Calculated properties

Calculations on the band of the antisymmetric N-C stretch of CH3 bonded to N (mixed with the skeletal bend at Hf bonded to three N and O; 3 modes per cell) at the reacting site after the step O-H* + Hf(NMe2)4 → O-Hf(NMe2)3* + HNMe2 on Ge(100)-(2×1) surface made up of H–Ge–Ge–OH dimers with all OH groups on one side of the row (A_cell = 1.3 nm²) with r²SCAN+rVV10 (remark: the product may have lower forms) yield a mean length of the stretching bonds of 1.450 Å, a Cartesian force constant between the bond's two atoms (along the bond) of 20.4 eV/Å² and a share of the named motion in the band of 55 %. With rev-vdW-DF2, we obtain for the band of the antisymmetric N-H stretch of weakly hydrogen-bonded NH2 bonded to Si (2 modes per cell) at the reacting site before the step N-H* + SiMe2(NMe2)2 → N-SiMe2(NMe2)* + HNMe2 on (0001)-oriented β-Si3N4 with 6.0 NH2 and 6.0 NH surface species per nm² (A_cell = 1.5 nm²) a mean length of the stretching bonds of 1.021 Å. With r²SCAN+rVV10, we obtain for the band of the O-H stretch of OH bonded to three Ru (one mode per cell) at the reacting site after the step H2O → OH* + H* (H2O dissociates at a bond to H) on bare Ru(0001) (1.0 nm² cell) (remark: the product may have lower forms) a mean length of the stretching bonds of 0.963 Å and a Cartesian force constant between the bond's two atoms (along the bond) of 49.1 eV/Å². With rev-vdW-DF2, we obtain for the band of the Si-O stretch of OH bonded to Si (mixed with the motion of the slab's own bonds; one mode per cell) at the reacting site after the step O-HfCl3* + N2H4 → O-HfCl2(NHNH2)* + HCl (earlier: HfCl4 binds at O-H and loses Cl as HCl) on α-cristobalite SiO2(101) surface with 4.9 single silanol groups per nm² (A_cell = 1.6 nm²) (remark: the product may have lower forms) a mean length of the stretching bonds of 1.628 Å. Calculations on the band of the antisymmetric Si-H stretch of SiH2 bonded to Ge and Si (mixed with the Si-H stretch of SiH2 bonded to Si; one mode per cell) at the reacting site after the step Si2H6(g) → Si2H5* + H* (at the two atoms of one dimer (bare Si and bare Ge)) on pristine Si(001)(2×1) (A_cell = 2.4 nm²) with r²SCAN+rVV10 (remark: the product may have lower forms) yield a mean length of the stretching bonds of 1.485 Å, a Cartesian force constant between the bond's two atoms (along the bond) of 16.8 eV/Å² and a share of the named motion in the band of 78 %. Calculations on the band of the O-H stretch of hydrogen-bonded OH bonded to two Hf (the higher in wavenumber of 2 such; one mode per cell) at the reacting site after the step O-H* + MoO2Cl2 → O-MoO2Cl* + HCl on hydroxylated monoclinic HfO2(-111), with 2.3 terminal OH and 2.3 bridging OH per nm² (1.3 nm² cell) with r²SCAN+rVV10 (remark: the product may have lower forms) yield a mean length of the stretching bonds of 0.969 Å, a Cartesian force constant between the bond's two atoms (along the bond) of 46.0 eV/Å² and a hydrogen-bond length from H to O of 2.10 Å. With DFT (PBEsol), we obtain for the band of the O-H stretch of OH bonded to two Zr (the higher in wavenumber of 2 such; one mode per cell) at the reacting site after the step O-H* + HfCl4 → O-HfCl3* + HCl on ZrO2(-111) (monoclinic, hydroxylated, 4.5 bridging OH/nm²) (A_cell = 1.3 nm²) (remark: the product may have lower forms) a mean length of the stretching bonds of 0.976 Å. Calculations on the band of the C-C stretch of CH bonded to two C (mixed with the bend of CH bonded to two C; the 3rd highest in wavenumber of 3 such; one mode per cell) at the reacting site after the step aniline → NHPh* + H* (aniline dissociates at a bond to H) on bare Cu(111) (0.9 nm² cell) with rev-vdW-DF2 (remark: the product may have lower forms) yield a mean length of the stretching bonds of 1.399 Å.